Task: estimate the PET-OMat-S (machine-learned potential) result for ordered Mg₀.₂₅Cd₀.₂₅Zn₀.₅S [P3m1] (P3m1 order with 30% unlike pairs).
Answer: volume 22.4 Å³/atom

Q: What does PBEsol give for NiCu [P4/nmm]?
A: The density of states within about 0.2 eV of the Fermi level is 1.085 states/eV per atom, the mean Fermi velocity is 2.639 10⁵ m/s, the spin polarisation near the Fermi level is -52.79 %, the largest spin moment on one atom is 0.340 μB, the Drude plasma energy (mean over directions) is 5.429 eV and the Drude plasma energy (in the basal plane) is 5.627 eV.